First-principles data

- indium aluminum phosphide (In3AlP4) (R-3m), (11-20) slab, 7.6 Å film: r2SCAN ⟨dNN⟩ 2.531 Å, slab thickness d between the centres of the outermost atoms 6.538 Å, minimum nearest-neighbour distance 2.301 Å
- ScZrIn (P63/mmc), (10-10) surface, 4.3 Å film: r2SCAN ⟨dNN⟩ 2.969 Å, slab thickness d between the centres of the outermost atoms 3.279 Å, minimum nearest-neighbour distance 2.914 Å
- intermetallic Ag5Al (P-3m1), (11-20) slab, 8.7 Å film: r2SCAN ⟨dNN⟩ 2.756 Å, slab thickness d between the centres of the outermost atoms 7.170 Å, minimum nearest-neighbour distance 2.681 Å
- manganese mercury telluride (MnHgTe2) (R-3m), (11-20) slab, 5.7 Å film: PBEsol ⟨dNN⟩ 2.770 Å, slab thickness d between the centres of the outermost atoms 4.777 Å, minimum nearest-neighbour distance 2.563 Å
- intermetallic LaPdCd (P-62m), (10-10) slab, 6.6 Å film: r2SCAN ⟨dNN⟩ 2.899 Å, slab thickness d between the centres of the outermost atoms 5.120 Å, minimum nearest-neighbour distance 2.775 Å
- rhombohedral Ni3Se2 (R32), (10-10) slab, 6.9 Å film: r2SCAN ⟨dNN⟩ 2.262 Å, slab thickness d between the centres of the outermost atoms 6.010 Å, minimum nearest-neighbour distance 2.213 Å
- Cd3ZnS3Te (Cm), (010) slab, 10.3 Å film: HSE06 ⟨dNN⟩ 2.458 Å, slab thickness d between the centres of the outermost atoms 9.396 Å, minimum nearest-neighbour distance 2.275 Å
- CaCuZnAl (R3m), (11-20) surface, 6.4 Å film: r2SCAN ⟨dNN⟩ 2.584 Å, slab thickness d between the centres of the outermost atoms 4.483 Å, minimum nearest-neighbour distance 2.421 Å
- intermetallic SrAl2 (P6/mmm), (11-20) slab, 11.6 Å film: PBEsol ⟨dNN⟩ 2.900 Å, slab thickness d between the centres of the outermost atoms 9.679 Å, minimum nearest-neighbour distance 2.629 Å
- V4ZnGeC2 (P-6m2), (11-20) slab, 5.9 Å film: r2SCAN ⟨dNN⟩ 2.091 Å, slab thickness d between the centres of the outermost atoms 4.917 Å, minimum nearest-neighbour distance 1.904 Å
- calcium lanthanum tantalum oxide (Ca2LaTaO6) (C2/m), (010) slab, 11.7 Å film: HSE06 ⟨dNN⟩ 2.091 Å, slab thickness d between the centres of the outermost atoms 11.09 Å, minimum nearest-neighbour distance 1.837 Å
- MgNiSn2 (Cmmm), (100) surface, 6.9 Å film: r2SCAN ⟨dNN⟩ 2.628 Å, slab thickness d between the centres of the outermost atoms 4.779 Å, minimum nearest-neighbour distance 2.602 Å
- Ni3Cu4 (C2/m), (100) surface, 4.1 Å film: PBEsol ⟨dNN⟩ 2.409 Å, slab thickness d between the centres of the outermost atoms 3.370 Å, minimum nearest-neighbour distance 2.383 Å
- intermetallic YRh2Zn2 (P4/mbm), (100) slab, 14.4 Å film: r2SCAN ⟨dNN⟩ 2.592 Å, slab thickness d between the centres of the outermost atoms 12.97 Å, minimum nearest-neighbour distance 2.464 Å
- fcc Al, (001) slab, 12.0 Å film: r2SCAN ⟨dNN⟩ 2.811 Å, slab thickness d between the centres of the outermost atoms 9.930 Å, minimum nearest-neighbour distance 2.810 Å
- Ti4AuC2Sb (P-6m2), (11-20) slab, 7.8 Å film: r2SCAN ⟨dNN⟩ 2.249 Å, slab thickness d between the centres of the outermost atoms 7.667 Å, minimum nearest-neighbour distance 2.012 Å